DFT results

[HSE] Mg5VO6 (space group C2/m): calculated minimum direct band gap = 3.33 eV
[AMSET without the carriers' screening of phonons (r2SCAN's bands fitted to HSE06's, with spin-orbit coupling)] orthorhombic Cd3SeS2 (space group Cmc2_1, no. 36), temperature: 600, bands: hse06, carriers: electrons, doping: 19: n-type carrier mobility at 600 K computed with AMSET = 98 cm² V⁻¹ s⁻¹, electron mobility μ_e at 600 K along the second-highest-mobility axis (AMSET) = 95 cm² V⁻¹ s⁻¹, relative contribution of polar optical phonons to electron scattering in the pure crystal at 600 K = 95 %, intrinsic electron–polar-phonon scattering rate at 600 K = 101.1 per ps, electron mobility at n = 10¹⁹ cm⁻³ and 600 K (AMSET) = 77 cm² V⁻¹ s⁻¹, electrical conductivity at an electron concentration of 10¹⁹ cm⁻³ and 600 K (AMSET) = 123 S/cm